DFT results

Task: estimate the r2SCAN result for Sn at the Σ3 symmetric tilt boundary with (112) boundary plane and [1$\bar{1}$0] tilt axis in fcc Rh (area per solute atom of 0.71 nm²) (remark: only its sign was checked against measurements).
Answer: Rice-Wang change in the work of separation per solute atom (negative if embrittling) (solute at its most stable site on either fracture surface) -1.38 eV and change in the work of separation per area (solute at its most stable site on either fracture surface) -0.31 J/m²

Task: estimate the RPBE result for the Ta-doped (10$\bar{1}$3)[1$\bar{2}$10] symmetric tilt GB in hcp Ru (area per solute atom of 0.67 nm²) (remark: only its sign in r2SCAN was checked against measurements).
Answer: Rice-Wang change in the work of separation per solute atom (negative if embrittling) (solute at its most stable site on either fracture surface) 0.21 eV